DD-RSH-CAM gives a K atom occupying a Ti lattice site in anatase TiO2 (I4_1/amd) (remark: this charge state isn't settled) a distance from the K atom to its nearest neighbour, O (charge -3) of 2.24 Å and a displacement of the K atom from the lattice site (charge -3) of 0.01 Å.
r2SCAN on r2SCAN+rVV10 geometries gives an unsupported (001) nanosheet comprising 6 cationic layers of orthorhombic Pca21-Hf0.5Zr0.5O2 (polar axis c, Hf and Zr in alternate planes, at +1.5% biaxial strain, with 1 × (OH⁻ added on the positive face and H⁺ added on the negative face) per 27 Å² cell) (remark: not checked against measurements; rough, as the bare film leaves this phase) an energy change from the bare film (per pair of charges put on the faces, taking up H2O, negative if favorable) of -1.196 eV.
r2SCAN+rVV10 gives a C atom (bonded to H and C, and to Si of the surface; one of 2 alike) of intact adsorbed C2H2 on bare Si(100), with buckled dimers (p(2×2)) (coverage 0.85 per nm²) a bond length C-H of 1.09 Å, a bond length C-C of 1.35 Å, a bond length C-Si (to the surface) of 1.89 Å and a height above the adsorbate-free surface's top heavy atom of 1.5 Å.
ωB97M(2)//PBE0-D3(BJ) predicts that the gas-phase reaction GeMe2(NMe2)2 → GeMe2(NMe2) + NMe2 (remark: not checked against measurements) has a bond dissociation enthalpy at 298 K of 316.3 kJ/mol.
r2SCAN+rVV10 predicts that TiO2:Be,H (rutile, 1 Be_Ti + 2 H_i in 16 f.u.) (lowest-energy config. found, stress = 0, SG P1, ideal rutile axes, a ≤ b) (remark: not checked against measurements; the rutile cell is partly reconstructed; the rutile cell can't hold a distortion that may lower it) has a lattice constant a of 4.587 Å, a lattice constant b of 4.646 Å, a lattice constant c of 2.940 Å, a volume per formula unit of 31.33 Å³ and a largest deviation of a cell angle from 90° of 0.2 degrees.
r2SCAN-D4//ωB97X-D3(BJ) gives the gas-phase ion-pair formation e⁻ + PH2Me → PH2⁻ + CH3⁺ + e⁻ (remark: not checked against measurements) a thermochemical threshold energy at 0 K of 11.77 eV.
rev-vdW-DF2 predicts that free-standing 1T-PtSe2 monolayer with P at the Se site (remark: a lower bound, as the guest's own compounds aren't counted; not checked against measurements) has a formation energy when neutral (Pt-rich, with P from black P) of 0.39 eV and a formation energy when neutral (Se-rich, with P from black P) of 0.83 eV.
PBEsol gives vacancy-assisted diffusion of substitutional Zr on Ag sites in cubic metallic silver (Fm-3m) (path: the lowest for long-range travel) (remark: a rival form or path lies close; this method missed its lab check) a migration volume (positive if pressure raises the barrier) of 0.6 Å³, a slope of the migration barrier with tensile biaxial strain in the (111) plane (minimum over orientations) of -28 meV/%, a slope of the migration barrier with tensile biaxial strain in the (111) plane (maximum over orientations) of 19 meV/%, a slope of the migration barrier with tensile strain under uniaxial stress along [100] (minimum over orientations) of -64 meV/% and a slope of the migration barrier with tensile strain under uniaxial stress along [100] (maximum over orientations) of 31 meV/%.
r²SCAN predicts that a Ga atom (bonded to 5 O; 3.93 Å from the defect) at an O vacancy holding one H (charge -1; as H on metal; the missing O was bonded to 3 Ga; nearest metals Ga at 1.8 Å, Ga at 1.9 Å, Ga at 2.4 Å, Ga at 3.3 Å and Ga at 3.6 Å) in amorphous Ga2O3 (remark: such values missed their lab check; a learned potential made the glass; metals trap two of the electrons, and in HSE06 such forms are almost never as stable as charge +1) has a quadrupole coupling C_Q of ⁷¹Ga of -13.0 MHz and a field-gradient asymmetry η of 0.54.
r²SCAN gives a Ga atom (bonded to 5 O; 2.43 Å from the defect) at an O vacancy holding two H (charge +2; as one H on metal and a hydroxyl; the missing O was bonded to 1 In and 2 Ga; nearest metals Ga at 2.0 Å, In at 2.0 Å, Ga at 2.5 Å, Zn at 3.5 Å and Ga at 3.5 Å) in a-In–Ga–Zn–O with cation ratio In:Ga:Zn = 2:3:1 (remark: such values missed their lab check; a learned potential made the glass) a quadrupole coupling C_Q of ⁷¹Ga of 17.5 MHz and a field-gradient asymmetry η of 0.84.
DD-PBE0 gives one excess H2O in molecular or dissociated (2 OH) form in a-InGaZnO (In/Ga/Zn = 2/1/3) (Fermi level at the conduction band minimum, against water vapour) (remark: a learned potential made the glass; not checked against measurements, and a related check on crystals missed; without dispersion) a standard deviation over sites beside voids of the formation energy (charge 0, as two hydroxyls) of 0.33 eV and a standard deviation over sites beside voids of the formation energy (charge 0, as a whole molecule) of 0.36 eV.
scalar-relativistic r2SCAN predicts that a single gas-phase pair of neutral Be and Ge atoms (best candidate found for the electronic ground state) has an energy of the next electron configuration found above the lowest (0.7 Å apart) of 0.89 eV, an energy of the next electron configuration found above the lowest (0.8 Å apart) of 0.73 eV, an energy of the next electron configuration found above the lowest (0.9 Å apart) of 0.56 eV, an energy of the next electron configuration found above the lowest (1 Å apart) of 0.30 eV, an energy of the next electron configuration found above the lowest (1.1 Å apart) of 0.07 eV and an energy of the next electron configuration found above the lowest (1.2 Å apart) of 0.53 eV.
LAK on r2SCAN geometries predicts that an O atom (neighbours Ga at 1.86 Å (which has 3 O), Zn at 1.98 Å (4 O), Zn at 2.14 Å (4 O), Zn at 2.22 Å (4 O); 2.78 Å from the defect) at an O vacancy (charge +1; the missing O was bonded to 1 Ga and 2 Zn; nearest metals Ga at 1.7 Å, Zn at 1.9 Å, Zn at 2.3 Å, Zn at 3.3 Å and Zn at 3.6 Å) in Ga-Zn-O in the amorphous phase (Ga:Zn at. ratio 1:5) (remark: not checked against measurements; a learned potential made the glass; the structure isn't a minimum in HSE06; this form is never the stable one in HSE06) has an isotropic ¹⁷O hyperfine coupling of -36.8 MHz, a principal ¹⁷O hyperfine value (smallest in size) of -25.1 MHz, a principal ¹⁷O hyperfine value (middle in size) of -25.3 MHz and a principal ¹⁷O hyperfine value (largest in size) of -60.1 MHz.
transition-state theory on optB88-vdW//r2SCAN+rVV10 predicts that the reaction BuSH → SBu* + H* (by S-H scission; BuSH = butanethiol) on Mo (110), bare (1.12 nm² slab cell, gas phase at 10 Pa) (remark: r2SCAN+rVV10 missed its lab check on sticking probabilities) has a log10 of the net rate per site in s⁻¹, ignoring competing reactions (150 °C) of 4.4, a log10 of the net rate per site in s⁻¹, ignoring competing reactions (250 °C) of 4.4, a log10 of the net rate per site in s⁻¹, ignoring competing reactions (350 °C) of 4.3 and a log10 of the net rate per site in s⁻¹, ignoring competing reactions (450 °C) of 4.3.
r²SCAN gives C on O's site next to interstitial H in bixbyite In2O3 (Ia-3) (charge -1, C1 symmetry, local vibrational mode: the highest of 4, mainly a stretch of C-H) a harmonic wavenumber of 3044 cm-1, a harmonic wavenumber (D in place of the defect's H) of 2232 cm-1 and a harmonic wavenumber (¹³C in place of ¹²C at the defect's C) of 3035 cm-1.
ωB97X-D3(BJ) predicts that the gas-phase insertion transition state [SnCl4···SiF2]‡ leading to Sn(SiClF2)Cl3 (along the singlet reaction coordinate) has a Sn-Cl distance (breaking bond) of 2.41 Å, a Sn-Cl Mayer bond order (breaking bond) of 0.73, a Sn-Si distance (forming bond) of 2.77 Å, a Sn-Si Mayer bond order (forming bond) of 0.58, a Si-Cl distance (forming bond) of 2.63 Å and a Si-Cl Mayer bond order (forming bond) of 0.41.
HSE06-D3(BJ)//r2SCAN+rVV10 gives the reaction (O)2AlCl* + H2O → (O)2Al(OH)* + HCl (co-reactant's ligand exchange; following O-H* + AlCl3 → O-AlCl2* + HCl and then O-H* + O-AlCl2* → (O)2AlCl* + HCl; the grafted Al is bonded to two O and one OH of the surface) on hydroxylated α-Al2O3(0001) with 15.3 bridging OH/nm² (surface supercell of 1.37 nm²) (remark: not checked against measurements) an adsorption energy before reaction (negative if bound) of -0.65 eV, a reaction energy (from the separated reactants to the separated products) of 0.64 eV, a reaction energy (from the separated reactants to the adsorbed products, before desorption) of -0.08 eV and a desorption energy of the gaseous product of 0.72 eV.
rev-vdW-DF2 gives SiH2N(C(CH3)(NCH3))(CH3)* → SiHN(C(CH3)(NCH3))(CH3)* + H* on the Ru(0001) surface (remark: not checked against measurements) a reaction energy (each species adsorbed separately) of -0.14 eV.
r²SCAN predicts that an excess oxygen atom in a-Al60Ti40 (mean of the model structures) (remark: not checked against measurements; a learned potential made the glass) has a zero-point correction to the solution energy at the most stable site (from triplet O2 gas) of 0.03 eV, a zero-point correction to the activation energy of permeation (from triplet O2 gas) of 0.01 eV and a zero-point correction to the activation energy of diffusion of -0.02 eV.
r²SCAN predicts that an O atom (bonded to 3 In at 2.04 to 2.36 Å) in a-In–Ga–Zn–O with cation ratio In:Ga:Zn = 3:1:2 (no defects, quench #2) (remark: such values missed their lab check; a learned potential made the glass) has a quadrupole coupling C_Q of ¹⁷O of 5.11 MHz and a field-gradient asymmetry η of 0.76.
LAK on r2SCAN geometries predicts that an O atom (bonded to 3 In and 1 Ga at 1.82 to 2.46 Å) in In-Ga-O in the amorphous phase (In:Ga at. ratio 2:1) (no defects, quench #1) (remark: such values missed their lab check; a learned potential made the glass) has a quadrupole coupling C_Q of ¹⁷O of 2.73 MHz.
r²SCAN predicts that a vacancy of O next to interstitial H in monoclinic ZrO2 (P21/c) (charge +1, on the O site with 3 Zr at 2.05 to 2.16 Å) (remark: such values missed their lab check; the H fills the vacancy) has an initial-state O 1s binding-energy shift from the perfect crystal (one atom 3.3 Å from the defect's centre) of 0.17 eV, an initial-state O 1s binding-energy shift from the perfect crystal (one atom 3.6 Å from the defect's centre) of 0.19 eV, an initial-state O 1s binding-energy shift from the perfect crystal (one atom 4.0 Å from the defect's centre) of 0.32 eV, an initial-state O 1s binding-energy shift from the perfect crystal (one atom 4.2 Å from the defect's centre) of 0.25 eV and an initial-state O 1s binding-energy shift from the perfect crystal (one atom 4.3 Å from the defect's centre) of 0.34 eV.
DD-PBE0 on HSE06 geometries gives a Fe_i center in zinc-blende Si0.5Ge0.5 (an ordered alloy, charge 0, spin 1, about Td symmetry, nucleus: Ge with 4 Si at 2.39 to 2.42 Å and 1 Fe at 2.80 Å, 2.8 Å from the atom with the most spin, mean of 6 alike) (remark: the isotropic part lacks core polarization) an isotropic ⁷³Ge hyperfine coupling a of -5.17 MHz and an axial ⁷³Ge hyperfine coupling b (A∥ = a + 2b) of 0.33 MHz.
r²SCAN gives an O atom (bonded to 2 In and 2 Zn; 3.24 Å from the defect) at an O vacancy (charge 0; the missing O was bonded to 2 In and 1 Zn; nearest metals In at 1.4 Å, In at 2.1 Å, Zn at 2.2 Å, In at 3.2 Å and Zn at 3.3 Å) in amorphous In-Ga-Zn oxide (In:Ga:Zn = 5:1:3) (remark: such values missed their lab check; a learned potential made the glass) a quadrupole coupling C_Q of ¹⁷O of 5.33 MHz and a field-gradient asymmetry η of 0.13.